DFT results

formula, symmetry, functional, volume per atom [Å³ per atom]
cubic Hg4 Se3 Te1, P4̄3m, PBEsol+D3(BJ), 29.4